Calculated properties

Q: What does DFT (PBEsol) give for neutral Ga on the In site in GaInSc2O6 (R3) (40-atom host supercell)?
A: The average outward relaxation of the first-neighbor shell around the defect is -0.120 Å and the maximum displacement of a host atom from its unrelaxed position is 0.182 Å.

Q: What does DFT (PBEsol) give for neutral Ti on the Si site (7-fold site) in NiTiSi4 (R-3m) (24-atom host supercell)?
A: The average outward relaxation of the first-neighbor shell around the defect is 0.065 Å and the maximum displacement of a host atom from its unrelaxed position is 0.377 Å.